First-principles data

rock-salt BaTe (Fm-3m), +1.2% uniaxial strain along [001]; PET-OMat-S (machine-learned potential); strain energy: 1.180 meV per atom; longitudinal stress in uniaxial tension (+) or compression (−): 0.692 GPa
ordered Ge0.5Si0.5O2 (C2), +3% biaxial (010) strain at constant perpendicular cell length; DFT-PBE; strain energy: 7.760 meV per atom; direction-averaged in-plane stress σip (positive for tension): 2.722 GPa
SiC (R-3m), -1.6% uniaxial strain along [11-20]; DFT-PBE; strain energy: 3.963 meV per atom; longitudinal stress in uniaxial tension (+) or compression (−): -7.197 GPa
ordered Mg0.5Hg0.5S (R3m), -3.6% (0001) biaxial strain; DFT (LDA); strain energy: 19.71 meV per atom; direction-averaged in-plane stress σip (positive for tension): -3.680 GPa
SiGe (Ama2), -1.6% uniaxial strain along [100]; PET-MAD-S 1.6 (machine-learned potential); strain energy: 2.183 meV per atom; longitudinal stress in uniaxial tension (+) or compression (−): -2.067 GPa
Ag2CuSn (P21/m), +4.5% biaxial strain in the (100) plane; LAK (remark: doubtful: it includes the strain energy of another functional's geometry); strain energy: -29.99 meV per atom
BN (F-43m), +3% biaxial strain in the (111) plane; DFT-PBE; strain energy: 31.50 meV per atom; direction-averaged in-plane stress σip (positive for tension): 26.84 GPa
ideal β-cristobalite O2Si, uniaxial strain ε = +2.4% along [111]; DFT (LDA); strain energy: 6.063 meV per atom; longitudinal stress in uniaxial tension (+) or compression (−): 4.780 GPa